Simulation summary

When O<sub>6</sub>Pd<sub>2</sub>Zr [P-31m, no. 162] is calculated with DFT (r2SCAN), the theoretical smallest direct gap is 1.53 eV.